Simulation summary

Formula & Space group & System & Functional & Remark & Result & measured \\
\hline
Cd2Mg6S5Se3 & P3m1 & -1.5% biaxial strain in the (0001) plane & PBE0@PBE & - & calculated band gap 2.96 eV & - \\
InGa2N3 & Imm2 & - & DFT (PBE) & - & average volume per atom 13.1 Å³/atom & - \\
SnGeSi2O8 & P3m1 & - & rigid-ion Morse (force field) & - & min. optical phonon freq. at Γ (imag. as negative) -123.0 cm^-1 & - \\
Mn2GaAlPb2 & P4mm & - & MACE-MPA-0 (machine-learned potential) & without LO-TO splitting & top zone-centre optical mode 240 cm^-1 & - \\
α-AlF3 & R-3c & +3% biaxial strain in the (0001) plane & PET-OMat-S (machine-learned potential) & doubtful & energy relative to the unstrained structure 2.457 meV per atom; mean biaxial stress (tension positive) 1.941 GPa & - \\
yttrium orthoaluminate (YAlO3) & R32 & - & DFT (r2SCAN) & - & C33 240.0 GPa; C44 77.88 GPa; Voigt-Reuss-Hill Poisson ratio ν_VRH 0.311; longitudinal wave velocity of the polycrystalline aggregate 7.861 km s⁻¹; aggregate shear-wave velocity VS 4.118 km s⁻¹; Debye temperature from elastic constants 609.9 K & YAlO3 (perovskite structure, Pnma): longitudinal speed of sound 8.12 km/s (polycrystal), transverse speed of sound 4.57 km/s (polycrystal) \\
HgSnN2 & R3m & uniaxial strain ∥ [11-20]: +2.4% & DFT (PBEsol) & - & cell parameter a 3.554 Å; cell parameter along the c axis 17.58 Å; density 8.838 g/cm³; mean nearest-neighbor separation 2.104 Å; minimum first-shell distance around N 2.025 Å; longest N bond length in the first coordination shell 2.376 Å & - \\
B2 TiPt & Pm-3m & under 6 GPa pressure & DFT (PBEsol) & - & cell parameter a 3.110 Å; density 13.41 g/cm³; mean nearest-neighbor separation 2.694 Å; minimum first-shell distance around Pt 2.694 Å; longest Pt bond length in the first coordination shell 2.694 Å; volumetric strain -2.721 % & TiPt (B2, Pm-3m) at ambient pressure: a = 3.192 Å \\
gallium antimonide (GaSb) & Pa-3 & - & rev-vdW-DF2 & doubtful: it includes the strain energy of another functional's geometry & relative energy vs. the P4/mmm polymorph -165.5 meV per atom & - \\
MnHgPb & P-43m & - & DFT (PBE) & - & cell parameter a 6.653 Å & - \\
TaTi3Si4 & Pmmm & -3% uniaxial strain along [001], other dimensions held & DFT (PBE) & - & density of states N(E) averaged over approximately EF ± 0.2 eV 0.584 states/eV per atom & - \\
Nb5C2N3 & Immm & - & DFT (LDA) & doubtful: it includes the strain energy of another functional's geometry & E_form -1.24 eV atom⁻¹ & - \\
NiCuAl & I4mm & - & DFT (PBEsol) & - & average volume per atom 11.7 Å³/atom & - \\
Ga2AsBr & R3m & - & DFT (LDA) & - & calculated minimum direct band gap 1.325 eV & - \\
Cs2RbYF6 & Fm-3m & - & DFT (r2SCAN) & without LO-TO splitting & top zone-centre optical mode 495 cm^-1 & - \\
ZnHgBr4 & - & two-dimensional structure, biaxial strain ε∥ = +3.6% & DFT (PBE) & - & energy relative to the unstrained structure 13.82 meV per atom; mean in-plane stress (σxx + σyy)/2 (negative in compression) 1.257 N/m & - \\